With DFT-PBE, we obtain for C substituting for P in B2PN (space group P-4m2) (1 in 8) (remark: doubtful) an energy of substitution of -0.3 eV. Calculations on N on the O site (N$_\text{O}$) (site 1 of 3) in orthorhombic KLaTa$_{2}$O$_{6}$ (space group Cmmm) (1 in 18) with DFT-PBEsol yield a lattice parameter a of 5.684 Å, a length of lattice vector b of 5.680 Å, a lattice parameter c of 8.017 Å, a doped-site bond distance d$_{avg}$, averaged over the 2 nearest neighbours of 1.944 Å and a relative change in volume per atom of 0.040 %.